{"compound": "tetragonal Sn4AgSe5(110) surface", "space_group": "#87", "system": "19.6 Å film", "method": "PBEsol+D3", "DOS near E_F (about ±0.2 eV) [states/eV per atom]": 0.345}